First-principles data

With r2SCAN on HSE06 geometries, we obtain for the point defect C_i in zinc blende SiGe (F-43m, no. 216) (an ordered alloy, charge +1, spin 1/2, about C2v symmetry, nucleus: Si with 4 Ge at 2.33 to 2.41 Å, 3.49 Å from the atom with the most spin, mean of 2 alike) (remark: sensitive to the k-mesh) a net spin within the atom's Voronoi cell of 0.033 electrons.